* Mn in place of an interfacial Sc atom in the Al3Sc(111)/Ti(0001) coincidence cell, one solute atom per 0.87 nm², matched at 1:4 surface cells, rotated by 0°, Ti strained by -1.6% and -1.6%: DFT-r2SCAN (remark: not checked against measurements; an idealized interface, with no sites tried inside the Ti; the conductor would break within itself first) free-surface segregation energy from a substitutional site in bulk Al3Sc (negative if bound) (solute on the Ti fracture surface) 1.19 eV